Calculated properties

BaIr2P2 (space group I4/mmm), (1 0 1) surface, d_slab = 11.3 Å | rSCAN (remark: doubtful: it includes the strain energy of another functional's geometry) | surface energy 0.88 J/m2
rock-salt LiCl, (1 1 0) surface, d_slab = 14.3 Å | GGA-PBE | ionization potential 6.72 eV
Sn4As3 (space group R-3m), neutral Sn vacancy (6-fold site), 28-atom cell, Sn-rich | GGA-PBEsol | formation energy 1.03 eV
BeZn2F6 (space group C222) | PBE+D3(BJ) | computed band gap 4.98 eV